{"formula": "Sr₆IrPd", "sg": "C2/m", "xc": "r²SCAN+rVV10", "elastic constant (C46) [GPa]": -0.1}
{"formula": "Fe₄Co₂GeSi", "sg": "P4̄m2", "xc": "r2SCAN meta-GGA", "elastic constant (C11) [GPa]": 354, "elastic constant (C12) [GPa]": 56.4, "elastic constant (C13) [GPa]": 166, "elastic constant (C33) [GPa]": 255, "elastic constant (C44) [GPa]": 151, "elastic constant (C66) [GPa]": 41.4}
{"formula": "C₁₈H₂₀N₂NiO₄", "sg": "P1̄", "xc": "r²SCAN+rVV10", "elastic constant (C11) [GPa]": 28.0, "elastic constant (C12) [GPa]": 13.9, "elastic constant (C13) [GPa]": 10.4, "elastic constant (C22) [GPa]": 17.9, "elastic constant (C23) [GPa]": 6.7, "elastic constant (C33) [GPa]": 28.8}
{"formula": "C₈H₁₈Cu₂I₂N₂", "sg": "P2₁/c", "xc": "r²SCAN+rVV10", "elastic constant (C11) [GPa]": 20.4, "elastic constant (C12) [GPa]": 9.1, "elastic constant (C13) [GPa]": 6.3, "elastic constant (C22) [GPa]": 10.7, "elastic constant (C23) [GPa]": 7.4, "elastic constant (C33) [GPa]": 36.1}
{"formula": "SrMgAu2Ga2", "sg": "P-3m1", "xc": "r2SCAN meta-GGA", "elastic constant (C11) [GPa]": 151, "elastic constant (C12) [GPa]": 70.9, "elastic constant (C13) [GPa]": 29.7, "elastic constant (C33) [GPa]": 101, "elastic constant (C44) [GPa]": 24.7, "elastic constant (C14) [GPa]": 4.7}
{"formula": "TiNb6Rh2", "sg": "C2/m", "xc": "r2SCAN meta-GGA", "elastic constant (C11) [GPa]": 298, "elastic constant (C12) [GPa]": 146, "elastic constant (C13) [GPa]": 131, "elastic constant (C22) [GPa]": 283, "elastic constant (C23) [GPa]": 151, "elastic constant (C33) [GPa]": 310}
{"formula": "LiVO(PO₄)", "sg": "Pnma", "xc": "r²SCAN+U", "elastic constant (C44) [GPa]": 74.2, "elastic constant (C55) [GPa]": 76.6, "elastic constant (C66) [GPa]": 50.4}
{"formula": "La₃YIn", "sg": "Cmcm", "xc": "r2SCAN meta-GGA", "elastic constant (C11) [GPa]": 54.5, "elastic constant (C12) [GPa]": 31.5, "elastic constant (C13) [GPa]": 22.4, "elastic constant (C22) [GPa]": 53.5, "elastic constant (C23) [GPa]": 21.1, "elastic constant (C33) [GPa]": 59.3}
{"formula": "SrCaSn", "sg": "P2₁/m", "xc": "r2SCAN meta-GGA", "elastic constant (C46) [GPa]": -2.2}
{"formula": "Ba2SiTe4", "sg": "P21/m", "xc": "r²SCAN+rVV10", "elastic constant (C44) [GPa]": 15.9, "elastic constant (C55) [GPa]": 19.0, "elastic constant (C66) [GPa]": 7.1, "elastic constant (C15) [GPa]": -13.2, "elastic constant (C25) [GPa]": 0.8, "elastic constant (C35) [GPa]": 6.5}
{"formula": "Pd₅Au₂Sn", "sg": "I4/mmm", "xc": "r2SCAN meta-GGA", "elastic constant (C11) [GPa]": 223, "elastic constant (C12) [GPa]": 119, "elastic constant (C13) [GPa]": 157, "elastic constant (C33) [GPa]": 203, "elastic constant (C44) [GPa]": 82.7, "elastic constant (C66) [GPa]": 38.4}
{"formula": "In2F3", "sg": "C2/m", "xc": "r2SCAN meta-GGA", "elastic constant (C46) [GPa]": -2.7}
{"formula": "Y₄GeAs₂Se", "sg": "P2/m", "xc": "r2SCAN meta-GGA", "elastic constant (C44) [GPa]": 65.3, "elastic constant (C55) [GPa]": 64.8, "elastic constant (C66) [GPa]": 52.4, "elastic constant (C15) [GPa]": -18.6, "elastic constant (C25) [GPa]": 18.8, "elastic constant (C35) [GPa]": -2.5}
{"formula": "Ni₃Fe(PO₄)₄", "sg": "Pm", "xc": "r²SCAN+U", "elastic constant (C44) [GPa]": 56.5, "elastic constant (C55) [GPa]": 54.3, "elastic constant (C66) [GPa]": 40.2, "elastic constant (C15) [GPa]": -1.4, "elastic constant (C25) [GPa]": -0.5, "elastic constant (C35) [GPa]": -3.2}
{"formula": "Y₂Cu₄Ga₃Sn", "sg": "P4̄m2", "xc": "r2SCAN meta-GGA", "elastic constant (C11) [GPa]": 166, "elastic constant (C12) [GPa]": 47.6, "elastic constant (C13) [GPa]": 82.7, "elastic constant (C33) [GPa]": 147, "elastic constant (C44) [GPa]": 43.1, "elastic constant (C66) [GPa]": 41.8}
{"formula": "Y₃PdCu₂Al₃", "sg": "P6̄2m", "xc": "r2SCAN meta-GGA", "elastic constant (C11) [GPa]": 132, "elastic constant (C12) [GPa]": 56.4, "elastic constant (C13) [GPa]": 85.6, "elastic constant (C33) [GPa]": 95.5, "elastic constant (C44) [GPa]": 55.4}
{"formula": "EuSc₃(BO₃)₄", "sg": "C2/c", "xc": "r2SCAN meta-GGA", "remark": "elastically unstable", "elastic constant (C46) [GPa]": -25.7}
{"formula": "NaPb₂IO₆", "sg": "P2₁/c", "xc": "r2SCAN meta-GGA", "elastic constant (C44) [GPa]": 28.1, "elastic constant (C55) [GPa]": 22.0, "elastic constant (C66) [GPa]": 32.6, "elastic constant (C15) [GPa]": -2.6, "elastic constant (C25) [GPa]": -10.5, "elastic constant (C35) [GPa]": -0.6}
{"formula": "MgNiRhAl", "sg": "F-43m", "xc": "r2SCAN meta-GGA", "elastic constant (C11) [GPa]": 192, "elastic constant (C12) [GPa]": 135, "elastic constant (C44) [GPa]": 101}
{"formula": "Ta₄AlC₂S", "sg": "P6̄m2", "xc": "r2SCAN meta-GGA", "elastic constant (C11) [GPa]": 352, "elastic constant (C12) [GPa]": 86.4, "elastic constant (C13) [GPa]": 164, "elastic constant (C33) [GPa]": 334, "elastic constant (C44) [GPa]": 145}
{"formula": "BaGaO(BO₃)", "sg": "Pccn", "xc": "r2SCAN meta-GGA", "elastic constant (C44) [GPa]": 15.2, "elastic constant (C55) [GPa]": 32.0, "elastic constant (C66) [GPa]": 13.7}
{"formula": "La₃Rh₃Zn", "sg": "Cmcm", "xc": "r2SCAN meta-GGA", "elastic constant (C44) [GPa]": 32.8, "elastic constant (C55) [GPa]": 3.7, "elastic constant (C66) [GPa]": 12.8}
{"formula": "Zn₂As₂O₇", "sg": "C2/c", "xc": "r2SCAN meta-GGA", "elastic constant (C46) [GPa]": -3.5}
{"formula": "Ba₃Fe₂TiO₈", "sg": "Ama2", "xc": "r²SCAN+U", "elastic constant (C44) [GPa]": 75.3, "elastic constant (C55) [GPa]": 48.7, "elastic constant (C66) [GPa]": 42.7}